{"formula": "Pd4Cu3Ga2", "case": "(10-10) film, about 7 Å thick (on the ordered crystal's own axes), with Mn for the outermost Cu", "xc": "r2SCAN", "work function [eV]": 4.37}